Calculated properties

Compound & Space group & Case & Theory & Remark & Result & experimental value \\
\hline
rock salt GaN with Zn on 25% of the cation sites and Si on 25% of the cation sites & - & stress-free, one quasi-random Ga24Zn12Si12N48 cell & DFT-PBEsol & the same calculation in HSE06 missed its lab check & calculated band gap (counting any defect levels) 0.94 eV & - \\
gas-phase reaction Hf(CH3O)3Cp + SiH(NH2)3 → HfH(CH3O)2Cp + Si(NH2)3(OCH3) & - & second reactant: a molecular model of a hydride on nitride; surface modeled: silicon nitride & PW6B95-D3(BJ)//ωB97X-D3(BJ) & not checked against measurements & ΔrH(298 K) 34.5 kJ mol⁻¹ & - \\
cubic carbon & Fd-3m, #227 & F_C defect, net charge: +2, unpaired electrons: 1, free-carrier scattering omitted & r2SCAN + T-matrix and Boltzmann transport & this method missed its lab check on dopants that give free carriers; leaves out scattering by the defect's spin or reorientation & critical defect concentration for a 10% drop in κL at 300 K 1.7e+18 cm^-3; critical defect concentration for a 50% drop in κL at 300 K 2.4e+19 cm^-3 & - \\
a single Ru adatom on Ta(110) with Ru in a quarter of its top layer & - & - & DFT-PBEsol & not checked against measurements; the added element's arrangement is assumed & hopping diffusion barrier E_hop along the lowest-barrier direction 0.820 eV; exchange diffusion barrier with a surface atom 0.746 eV & - \\
Cu & Fm-3m & in shear on (111) along [11-2], other stresses relaxed & DFT-PBEsol & - & shear component of the Cauchy stress at an imposed shear strain of 1.4% 0.52 GPa; shear component of the Cauchy stress at an imposed shear strain of 3.5% 1.19 GPa; shear component of the Cauchy stress at an imposed shear strain of 7% 1.98 GPa; shear component of the Cauchy stress at an imposed shear strain of 10.5% 2.41 GPa; shear component of the Cauchy stress at an imposed shear strain of 12.2% 2.48 GPa; shear component of the Cauchy stress at an imposed shear strain of 14% 2.49 GPa & - \\
wurtzite Al0.67Sc0.33N with B on 16.7% of the cation sites & - & (0001) film at -1% biaxial strain, one quasi-random Al24Sc16B8N48 cell, single domain & r2SCAN+rVV10 & this method missed its lab check & d33,eff of a clamped film along the film normal 9.41 pm/V & - \\
aqueous cleavage of the Si-O bond of Si(OH)3-OH by NH2OH (by its O) & - & 3 added explicit waters, c(etchant) = 1 mol/L, along the associative path & r2SCAN-D4/SMD//B3LYP-D4 & this method missed its lab check & Gibbs free energy of activation ΔG‡ at 25 °C for the greatest climb from the reactants or any previously reached minimum 65.1 kJ mol⁻¹; per-bond log10 TST rate (rate in s⁻¹) for 1 M etchant at T = 25 °C 1.4 & - \\
reaction Si2H6* → 2 SiH3* on Si-terminated ZrSi2(021) (axes c < a < b) & - & - & harmonic transition-state theory on optB88-vdW//rev-vdW-DF2 & the same calculation in rev-vdW-DF2 missed its lab check on barriers; DFT didn't follow the whole path & log10 of the site-normalized backward rate constant in s⁻¹ at unit coverages, 300 °C -3.0; log10 of the reactive uptake coefficient per gas-surface collision at T = 300 °C -0.5 & - \\
wurtzite aluminum nitride & - & Ga_Al–O_N center, charge +1, atom: Ga with 3 N at 1.90 to 1.91 Å and 1 O at 2.09 Å, part of the defect & DFT-r2SCAN & - & ground-state q_Bader(Ga) 1.62 e & - \\
an O vacancy near the interface of amorphous HfO2 on amorphous In3GaZn2O8 & - & 4.4 Å into the amorphous HfO2 from interface 1, at a site bonded to 3 Hf & DFT-HSE06 & one site in one model; the defect moves or rebonds away from this site & spin-only total magnetic moment of the supercell, charge state +2 0.00 μ_B; shortest Hf-Hf distance across the vacancy in charge state +2 3.15 Å & - \\
gas-phase dissociative ionization e⁻ + WCl5(SMe2) → WCl5⁺ + Me2S + 2 e⁻ & - & - & PBE0-D3(BJ)//ωB97X-D3(BJ) & not checked against measurements & thermochemical threshold Eth(0 K) 9.58 eV & - \\
pyridine adsorbed on Si(100)-(2×1), with one Cl on each dimer atom & - & coverage 0.85 per nm², intact & RPBE-D3//r2SCAN+rVV10 & not checked against measurements & E_slab+ads − E_slab − E_ads,free -0.28 eV & - \\
orthorhombic tantalum(V) nitride & - & Al_i defect, at Δμ(Al) = -2.24 eV vs. the element & r2SCAN with HSE06 band edges & a lower state may be missing; not checked against measurements & charge-state +3 formation energy (EF at the VB maximum) -2.95 eV; midgap formation energy 0.46 eV & - \\
wurtzite AlN with Be on 8.33% of the cation sites and Ge on 8.33% of the cation sites & - & stress-free, one quasi-random Al40Be4Ge4N48 cell, single domain & DFT (LDA) & the same calculation in r2SCAN+rVV10 missed its lab check & d33 piezoelectric coefficient 5.7 pm/V; d31 piezoelectric coefficient -2.3 pm/V; d15 piezoelectric coefficient -2.9 pm/V; piezoelectric strain coefficient d33,f of a laterally clamped film, along c 4.29 pm/V & - \\
La-doped tetragonal (P42/nmc) HfO2 with La on 6.25% of cation sites and compensating vacancies on 1.56% of O sites & - & coherent with the (111) plane of the polar phase at -2% biaxial strain, in its own most stable orientation, one SQS supercell (Hf30La2O63) & r2SCAN+rVV10 & not checked against measurements; the tetragonal cell is distorted, and is tetragonal only on average & min(apc, bpc, cpc) 5.079 Å; pseudocubic lattice parameter bpc, with apc ≤ bpc ≤ cpc 5.100 Å; longest cell edge in the pseudocubic setting 5.153 Å & - \\
amorphous mixed oxide of indium, gallium and zinc in the atomic proportions 1:1:2 & - & H atom (neighbours Ga at 1.58 Å (which has 3 O), Zn at 2.09 Å (4 O); nearest O at 2.68 and 2.85 Å) at interstitial H (charge -1; as H on metal; nearest metals Ga at 1.6 Å, Zn at 2.1 Å, Zn at 3.0 Å, In at 3.2 Å and Zn at 3.3 Å) & LAK on r2SCAN geometries & such values missed their lab check, which had only other elements; a learned potential made the glass; usually not the lowest form at this charge; includes a lasting rearrangement of the glass & ²H quadrupole coupling constant C_Q 0.075 MHz; quadrupole asymmetry parameter η 0.14 & - \\
the aqueous equilibrium [Ge(OH)5]⁻ + C6H8O7 ⇌ [Ge(C6H5O7)(OH)2(H2O)]⁻ + 2 H2O & - & ligand, in any protonation state: citrate & ωB97M-V/SMD//B3LYP-D4 with 12 explicit outer waters & not checked against measurements, and ωB97M-V/SMD's mean absolute error on binding constants is 1.8 log units & common logarithm of the reaction equilibrium constant at 25 °C 12.0; standard Gibbs energy of reaction (ΔrG°) at 25 °C -68.2 kJ mol⁻¹ & - \\
wurtzite AlN with La on 16.7% of the cation sites, with the dopants confined to every second basal plane & - & stress-free, Al40La8N48 cell, single domain & DFT (LDA) & not checked against measurements & stress-form piezoelectric constant (e33) 1.29 C/m²; stress-form piezoelectric constant (e31) -0.55 C/m²; stress-form piezoelectric constant (e15) -0.61 C/m²; e31,eff of a substrate-clamped thin film -0.99 C/m² & - \\
amorphous mixed oxide of indium, gallium and zinc in the atomic proportions 2:1:2 & - & O atom (bonded to 1 Ga and 2 Zn; 3.55 Å from the defect) at an O vacancy (charge 0; the missing O was bonded to 1 In and 2 Ga; nearest metals Ga at 1.2 Å, In at 1.9 Å, Ga at 2.1 Å, Ga at 3.3 Å and Zn at 3.4 Å) & DFT-r2SCAN & such values missed their lab check; a learned potential made the glass; it may ionize in a larger cell & NQCC C_Q for ¹⁷O 5.28 MHz; quadrupole asymmetry parameter η 0.43 & - \\
bare (111) surface of Cu2O & - & ordered monolayer of the thiol C7H8S (R-SH → RS* + H*, R = benzyl, H* on a surface anion), 3-molecule cell, 4.84 molecules/nm² & BEEF-vdW on rev-vdW-DF2 geometries & not checked against measurements; a non-stoichiometric surface may be more stable; the molecules pull a cation off the surface, and may etch it & ΔE_rxn per molecule (vs uncoated surface + gas, negative if favourable) -1.62 eV & - \\
gas-phase ion-pair formation e⁻ + SiF(NMe2) → Si(NMe2)⁺ + F⁻ + e⁻ & - & - & ωB97M-V//ωB97X-D3(BJ) & not checked against measurements & thermochemical threshold Eth(0 K) 9.30 eV & - \\
bare cubic TaN(100), distorted & - & O atom (bonded to Ta of the surface; one of 2 alike) of reacted O2 (split into 2 × O (on Ta)), coverage 0.65 per nm² & RPBE ΔSCF on r2SCAN+rVV10 geometries & its lab check passed, but had no case like this; the thin slab distorts; the surface is metastable, as it has a lower form; the slab is probably too thin, so it may be 0.4 eV off; other products may be lower & O 1s core-electron binding energy (CEBE) from EF on a scale anchored to one measured line 530.01 eV & - \\
CH3CHC* on Si-terminated HfSi(210) (cell axes b < c < a) & - & - & optB88-vdW//rev-vdW-DF2 & the same calculation in rev-vdW-DF2 missed its lab check & formation energy referenced to gas-phase CH4 and H2 2.47 eV & - \\
W2B & I4/mcm & - & DFT-r2SCAN & the lattice has imaginary phonons at 295 K in one or more functionals & unit cell dimension a 5.560 Å; lattice parameter c 4.760 Å & a = 5.568 Å (tetragonal) \\
peroxide O-O bond arising from self-trapping of holes (net charge +2) in amorphous In-Ga-Zn-O with [In]:[Ga]:[Zn] = 2:1:1 & - & within a few Å of an O site at EV, initially d(O–Ga) = 1.88 Å and d(O–Zn) = 1.88, 1.91 Å & DFT-HSE06 & a learned potential made the glass; not checked against measurements, and a related check on crystals missed; a single hole may be bound too weakly; one site in one model & effective two-electron correlation energy (U_eff) -0.65 eV & - \\
gas-phase reaction [In(NCO)3]2 → 2 In(NCO)3 & - & - & ωB97M(2)//PBE0-D3(BJ) & not checked against measurements & enthalpy change of dissociation at 298 K 180.7 kJ mol⁻¹ & - \\
the aqueous oxidation of the Si-Si bond of SiF-Si across the dimer of a nine-atom cage cut from Si(100) and capped with H (a cluster model of silicon) by H2O2 & - & 3 further explicit waters, etchant at 1 mol/L, multistep oxidation & ωB97M-V/SMD//B3LYP-D4 & this method missed its lab check & reactant-complex free energy at 25 °C, referenced to the free reactants 29.8 kJ mol⁻¹; relative Gibbs energy of the intermediate adduct (25 °C, separated reactants taken as zero) 71.0 kJ mol⁻¹; TS2 free energy at 25 °C referenced to infinitely separated reactants (Si-O bond making, Si-Si and O-O bond breaking, 2 H transfers) 85.9 kJ mol⁻¹; G_rel of the product complex (25 °C, reference: infinitely separated reactants) -481.7 kJ mol⁻¹ & - \\
LiPtGa2 & Fm-3m & r2SCAN structure & DFT-PBEsol & - & ρ₀ × λ, isotropic constant electron mean free path 11.1 ×10⁻¹⁶ Ω m² & - \\
gas-phase reaction [GeH2]2 → 2 GeH2 & - & - & PBE0-D3(BJ) & not checked against measurements & enthalpy change of dissociation at 298 K 197.6 kJ mol⁻¹; reaction entropy at a temperature of 298 K and a pressure of 1 bar 148 J/(mol K) & - \\
the reaction SiCH3* + H* → CH4* + Si* on Co/Si-terminated CoSi(100) & - & - & RPBE//rev-vdW-DF2 & - & transition-state energy relative to the separately adsorbed reactants 1.68 eV & - \\
orthorhombic palladium monosilicide & Pnma, #62 & V_Si defect & RPBE & the same calculation in r2SCAN missed its lab check on diffusion in compounds & migration barrier along the a axis 1.03 eV; activation energy for diffusion along a (formation + migration), stoichiometric crystal at 300 °C 1.77 eV; migration energy Em (∥ b) 0.83 eV; Qb (formation plus migration), stoichiometric composition at 300 °C 1.57 eV; migration barrier along c 1.03 eV; c-axis diffusion activation energy Q, E_f + Em, stoichiometric composition at 300 °C 1.77 eV & - \\
amorphous InGaZnO4 of low density (5.24 g/cm³) & - & O atom (bonded to 1 In, 1 Ga and 1 Zn; 3.88 Å from the defect) at an O vacancy (charge +2; the missing O was bonded to 1 In and 2 Ga; nearest metals Ga at 1.9 Å, Ga at 2.2 Å, In at 2.7 Å, Ga at 3.2 Å and Zn at 3.5 Å) & DFT-r2SCAN & not checked against measurements; a learned potential made the glass; without the cell's charged background, about 0.2 eV higher per unit of positive charge; with the core hole its sign may differ & O 1s XPS binding energy shift (initial-state approximation) referenced to the mean of all O sites in the defect-free film 0.21 eV; initial-state ΔBE(O 1s) vs. the same atom without the defect 0.19 eV & - \\